| Crystal | Space group | Method | Result |
|---|---|---|---|
| AsNaO6U | P-1, No. 2 | DFT-r2SCAN | field gradient Vzz (Na) 0.72 ×10²¹ V/m²; field gradient's asymmetry (Na) 0.42; quadrupole coupling size (Na) 1.81 MHz; highest NQR line (Na) 0.931 MHz; field gradient Vzz (As) -2.27 ×10²¹ V/m²; field gradient's asymmetry (As) 0.86 |
| FITl2 | Pnma, No. 62 | r²SCAN+rVV10 | field gradient Vzz (I) 4.88 ×10²¹ V/m²; field gradient's asymmetry (I) 0.68; quadrupole coupling size (I) 81.2 MHz; highest NQR line (I) 22.6 MHz; field gradient Vzz (F) 1.93 ×10²¹ V/m²; field gradient's asymmetry (F) 0.11 |
| Rh2SbZr | P6_3/mmc, No. 194 | DFT-r2SCAN | field gradient Vzz (Rh) -8.97 ×10²¹ V/m²; field gradient's asymmetry (Rh) 0.00; field gradient Vzz (Zr) -4.86 ×10²¹ V/m²; field gradient's asymmetry (Zr) 0.00; quadrupole coupling size (Zr) 20.7 MHz; highest NQR line (Zr) 6.21 MHz |
| Ca2InRh2 | Immm, No. 71 | DFT-r2SCAN | field gradient Vzz (In) 21.7 ×10²¹ V/m²; field gradient's asymmetry (In) 0.40; quadrupole coupling size (In) 405 MHz; highest NQR line (In) 66.5 MHz |
| K4U3TiO12 | I4/mmm | r²SCAN+U | field gradient Vzz (K) -1.36 ×10²¹ V/m²; field gradient's asymmetry (K) 0.06; quadrupole coupling size (K) 1.98 MHz; highest NQR line (K) 0.993 MHz; field gradient Vzz (Ti) 5.31 ×10²¹ V/m²; field gradient's asymmetry (Ti) 0.00 |
| Ni2PtSn6 | P-31m, No. 162 | DFT-r2SCAN | field gradient Vzz (Ni) -1.40 ×10²¹ V/m²; field gradient's asymmetry (Ni) 0.00; quadrupole coupling size (Ni) 5.50 MHz; highest NQR line (Ni) 2.75 MHz; field gradient Vzz (Sn) -14.0 ×10²¹ V/m²; field gradient's asymmetry (Sn) 0.74 |
| AgMnPdO4 | Imma | r²SCAN+U | field gradient Vzz (Ag) -0.99 ×10²¹ V/m²; field gradient's asymmetry (Ag) 0.86; field gradient Vzz (Mn) -4.26 ×10²¹ V/m²; field gradient's asymmetry (Mn) 0.79; quadrupole coupling size (Mn) 34.0 MHz; highest NQR line (Mn) 9.31 MHz |
| F6K2MoNa | Fm-3m, No. 225 | r²SCAN+U | field gradient Vzz (K) 0.00 ×10²¹ V/m²; field gradient Vzz (Na) 0.00 ×10²¹ V/m²; field gradient Vzz (Mo) 0.00 ×10²¹ V/m²; field gradient Vzz (F) 6.31 ×10²¹ V/m²; field gradient's asymmetry (F) 0.00 |